First-principles data

| Compound | Symmetry | System | Functional | Remark | Result |
|---|---|---|---|---|---|
| (010)-oriented AlIn4As3Sb2 surface | Cm, no. 8 | 8.7 Å slab | LDA | - | electron affinity 4.01 eV |
| ZnAg2La | R-3m, no. 166 | neutral missing Zn atom, calculated in a cell of 32 atoms | PBEsol | - | density of states within about 0.4 eV of the Fermi level 0.655 states/eV per atom |
| Nb2CN | Imm2 | (100) surface, 7.4 Å film | r2SCAN | - | surface energy 2.87 J/m2 |
| FeLiSiO4 | Pc, no. 7 | neutral missing O atom (site 2 of 4), calculated in a cell of 28 atoms | PBEsol | - | net spin moment of the cell 18 μB; largest spin moment on one atom 3.650 μB |
| HfZrN2 | P-6m2 | Ta substituting for Zr, 1 in 9 | MACE-MPA-0 (machine-learned potential) | - | substitution energy 1.29 eV |
| NiAs-type TiS | - | F dopant on a S site, 1-in-18 replacement | r2SCAN | - | lattice constant a 3.252 Å; lattice constant c 6.469 Å; change in volume per atom -0.091 % |
| (010)-oriented HgK2SeTe surface | P21/m, no. 11 | 9.1 Å slab | r2SCAN | - | electron affinity 2.61 eV |
| GaCdZn2Rh8Sc4 | I4/mmm, no. 139 | - | PET-MAD-S 1.6 (machine-learned potential) | - | volume 15.1 Å³/atom |
| (11-20)-oriented CoMnGe surface | P63/mmc, no. 194 | 4.0 Å slab | PBEsol | - | largest spin moment on one atom 2.533 μB |
| (001)-oriented antiperovskite Sr3GeO surface | Pnma, no. 62 | 10.6 Å slab | HSE06 | - | electron affinity 1.62 eV |
| SrYPt2Ga2 | C2/m | - | HSE06 | - | density of states within about 0.4 eV of the Fermi level 0.496 states/eV per atom |
| (100)-oriented Mn2YPN surface | Cmcm, no. 63 | 5.4 Å slab | HSE12s | - | computed band gap 0.00 eV |
| (11-20)-oriented C40 TiSi2 surface | - | 3.9 Å slab | HISS | - | density of states within about 0.2 eV of the Fermi level 0.396 states/eV per atom |
| SnGe13 | Imm2, no. 44 | neutral missing Ge atom (site 3 of 7), 28-atom host supercell, Sn-rich regime | LDA | doubtful: it includes the strain energy of another functional's geometry | formation energy 1.81 eV |
| Al2CuIr2CrZr2 | P-4m2, no. 115 | Pt dopant on an Ir site (site 2 of 2), 1-in-8 replacement | r2SCAN | - | lattice constant a 4.421 Å; lattice constant c 6.444 Å; mean distance from the doped site to its 8 nearest neighbours 2.722 Å; change in volume per atom 0.025 % |
| (11-20)-oriented trigonal K2SiH6 surface | - | 7.9 Å slab | HSE06 | - | computed band gap 2.24 eV |
| Ga2MnBaGe | P2/m, no. 10 | In dopant on a Ge site, 1-in-6 replacement | r²SCAN+rVV10 | - | density of states within about 0.4 eV of the Fermi level 0.365 states/eV per atom |
| Ga4Cu7Au3 | P-1, no. 2 | neutral missing Ga atom (next to 4 Au and 6 Cu), calculated in a cell of 28 atoms | r2SCAN | - | density of states within about 0.4 eV of the Fermi level 0.299 states/eV per atom |
| In2Sr8P | P-1, no. 2 | neutral missing Sr atom (8-fold site), calculated in a cell of 33 atoms | r2SCAN | - | largest shift of a host atom 0.681 Å |
| (10-10)-oriented AgCo2 surface | P-3m1, no. 164 | 6.8 Å slab | r2SCAN | - | mean distance to the nearest neighbour 2.465 Å; distance between the film's outermost nuclei 5.734 Å; shortest distance between two atoms 2.359 Å |
| (001)-oriented Pb2SrF6 surface | Immm, no. 71 | 18.6 Å slab | r²SCAN+rVV10+SOC | - | electron affinity 2.29 eV |
| Au6In2Sn | C2/m | neutral Au vacancy (next to 5 Au, 4 In and 1 Sn), 27-atom cell, from the pure elements | PBEsol | - | formation energy 0.31 eV |
| Ni2NbMn5Ta4 | C2/m, no. 12 | - | PBEsol | - | density of states within about 0.4 eV of the Fermi level 1.077 states/eV per atom; shear modulus (Hill average) 106.0 GPa; Young's modulus (Hill average) 279.2 GPa; highest zone-centre vibration of the computed cell 362.9 cm⁻¹; energy of mixing from Ta2Nb3Ni and Ta2Mn3Ni in the R-3m structure 26.81 meV/atom; Poisson's ratio (Hill average) 0.318 |
| (110)-oriented AuMgCa2 surface | P4/mmm, no. 123 | 10.2 Å slab | PBEsol | - | work function 2.88 eV |